DFT results

According to r2SCAN with HSE06 band edges, La_In in LaInS3 in Pnma has a PL FWHM (300 K, electron capture, initial charge +1) of 0.48 eV.
According to r2SCAN with HSE06 band edges, F on S's site in CdZn4Se4S in Imm2 has a spectral width of the emission at room temperature (h⁺ capture, initial q = -1) of 0.43 eV.
According to r2SCAN with HSE06 band edges, N_O in PbUO2(SeO3)2 in Pmc2_1 (Wyck. 4c, x/a = 0.35, y/b = 0.35, z/c = 0.61) has a PL FWHM (300 K, electron capture, initial charge 0) of 0.61 eV.
According to r2SCAN+rVV10 with HSE06 band edges, La_W in 2H-WSe2 (remark: further charges may be stable) has a PL FWHM (300 K, electron capture, initial charge 0) of 0.18 eV.
At the r2SCAN with HSE06 band edges level, Li_Sr in Sr2(CN2)Cl2 in C2/m (remark: further charges may be stable) shows a PL FWHM (300 K, electron capture, initial charge 0) of 0.60 eV.
At the r2SCAN with HSE06 band edges level, O_i in HoAsO4 in I4_1/amd shows a spectral width of the emission at room temperature (h⁺ capture, initial q = -1) of 0.82 eV.
At the r2SCAN with HSE06 band edges level, N_O in Ga7AlO12 in P-1 (on the 2i (0.29, 0.06, 0.28) site) shows a PL FWHM (300 K, electron capture, initial charge 0) of 0.71 eV.
According to r2SCAN with HSE06 band edges, F on S's site in FeAsS in P21/c has a PL FWHM (300 K, electron capture, initial charge +1) of 0.25 eV.
According to r2SCAN with HSE06 band edges, Cr_Zn in ZnBe3Te4 in P-43m has a spectral width of the emission at room temperature (h⁺ capture, initial q = -1) of 0.22 eV.
At the r2SCAN with HSE06 band edges level, Sb_Ge in Ag2MgGeS4 in I-4 shows a spectral width of the emission at room temperature (h⁺ capture, initial q = 0) of 0.35 eV.
According to r2SCAN with HSE06 band edges, As on Al's site in Al8SbAs7 in F-43m (site 16e at 0.13 0.13 0.13) has a spectral width of the emission at room temperature (h⁺ capture, initial q = 0) of 0.22 eV.
According to r2SCAN with HSE06 band edges, Mg_Ti in MgTi2O2(PO4)2 in P2_1/c has a PL FWHM (300 K, electron capture, initial charge -1) of 0.87 eV.